Calculated properties

MgCdNF in P3m1, at 6 GPa
functional: rSCAN
calculated energy band gap: 0.00 eV

As2 Mg4 Te1 in P-6m2, hexagonal
functional: GW (G₀W₀@PBE)
calculated energy band gap: 1.49 eV

ordered ReS1.5Se0.5 in P3m1, trigonal
functional: r²SCAN
calculated energy band gap: 0.00 eV

indium lithium oxide (InLiO) in P4/mmm, tetragonal, (110) plane strained biaxially by +3%
functional: WC
calculated energy band gap: 0.00 eV

ordered Ge0.25Si0.75O2 in C2, monoclinic, (100) plane strained biaxially by -1%
functional: HSE06@PBE
calculated energy band gap: 6.94 eV

C1 Hf1 N1 V1 in R3m, rhombohedral, (0001) plane strained biaxially by -0.5%
functional: GGA-PBEsol
calculated energy band gap: 0.00 eV

ordered Cd0.5Zn0.5O in P-4m2, tetragonal
functional: HSE
calculated energy band gap: 1.41 eV

O4 Si1 Ti1 in F-43m, cubic, at the lattice parameters of HfSiO4
functional: PBE0
calculated energy band gap: 5.65 eV

ordered Hf0.5Ti0.5IrO4 in Pm, monoclinic, at 8 GPa
functional: HSE
calculated energy band gap: 0.00 eV

AlB2N3 in Cm
functional: rev-vdW-DF2
calculated energy band gap: 3.09 eV

gallium phosphide (GaP) in R-3m, rhombohedral, (10-10) plane strained biaxially by -2.4%
functional: GW (G₀W₀@PBEsol)
calculated energy band gap: 1.25 eV
observed: unstrained GaP (zincblende, F-43m): band gap = 2.27 eV (300 K)

cadmium tin antimonide (CdSnSb2) in R3m, rhombohedral, (0001) plane strained biaxially by -1.5%
functional: GGA-PBE
calculated energy band gap: 0.00 eV

tantalum vanadium nitride (TaVN2) in Amm2, orthorhombic, (001) plane strained biaxially by +1.6%
functional: SCAN
calculated energy band gap: 0.00 eV

Pb1 S1 Sn1 Te1 in C2/m, monoclinic, +1% uniaxial strain parallel to [010]
functional: DFT-LDA
calculated energy band gap: 0.00 eV

As1 Br1 Sn2 in Pmn21, orthorhombic
functional: HSE
calculated energy band gap: 0.57 eV

ordered Sn0.0625Si0.4375Ge0.5 in Cm, monoclinic, (100) plane strained biaxially by +1.2%
functional: GGA-PBE
calculated energy band gap: 0.24 eV